Computed values

crystal & symmetry & functional & remark & result \\
\hline
CuAu-ordered Ga2AsP & P-4m2 & r²SCAN+rVV10 & - & elongation of the equilibrium shape 1.01; flatness of the equilibrium shape 1; share of the equilibrium shape on its main form of face 65 %; mean surface energy of the equilibrium shape 0.96 J/m²; formation energy of a 5 nm particle -0.304 eV per atom; sphericity of the equilibrium shape 0.92 \\
LiNpSb$_2$ & P4/nmm & r²SCAN+rVV10 & - & elongation of the equilibrium shape 1; flatness of the equilibrium shape 1.03; mean surface energy of the equilibrium shape 0.94 J/m²; formation energy of a 5 nm particle -0.591 eV per atom; sphericity of the equilibrium shape 0.93; share of the equilibrium shape on {001} 7 % \\
Zr$_3$SiC & Cmcm & r2SCAN meta-GGA & - & elongation of the equilibrium shape 1.03; flatness of the equilibrium shape 1.16; share of the equilibrium shape on its main form of face 39 %; mean surface energy of the equilibrium shape 1.996 J/m²; formation energy of a 5 nm particle -0.606 eV per atom; sphericity of the equilibrium shape 0.93 \\
Sc$_5$SbTe$_5$ & C2/m & r²SCAN+rVV10 & - & elongation of the equilibrium shape 1.05; flatness of the equilibrium shape 1.12; share of the equilibrium shape on its main form of face 36 %; mean surface energy of the equilibrium shape 0.56 J/m²; formation energy of a 5 nm particle -1.229 eV per atom; sphericity of the equilibrium shape 0.82 \\
ZrNbO$_4$ & C2/m & r2SCAN meta-GGA & - & elongation of the equilibrium shape 1.158; flatness of the equilibrium shape 1.05; share of the equilibrium shape on its main form of face 30 %; mean surface energy of the equilibrium shape 0.96 J/m²; formation energy of a 5 nm particle -3.045 eV per atom; sphericity of the equilibrium shape 0.89 \\
Ga8Ge & Fmmm & r²SCAN+rVV10 & with most of the surface rearranged & elongation of the equilibrium shape 1.03; flatness of the equilibrium shape 1.097; share of the equilibrium shape on its main form of face 25 %; mean surface energy of the equilibrium shape 0.66 J/m²; formation energy of a 5 nm particle 0.215 eV per atom; sphericity of the equilibrium shape 0.95 \\
BiScO2 & P63/mmc & r2SCAN meta-GGA & - & elongation of the equilibrium shape 1.16; flatness of the equilibrium shape 1; share of the equilibrium shape on its main form of face 37 %; mean surface energy of the equilibrium shape 0.78 J/m²; formation energy of a 5 nm particle -2.446 eV per atom; sphericity of the equilibrium shape 0.95 \\
Nd$_2$Fe$_4$Co$_{13}$ & R3m & r2SCAN meta-GGA & - & elongation of the equilibrium shape 1.051; flatness of the equilibrium shape 1; share of the equilibrium shape on its main form of face 36 %; mean surface energy of the equilibrium shape 1.95 J/m²; formation energy of a 5 nm particle 0.162 eV per atom; sphericity of the equilibrium shape 0.96 \\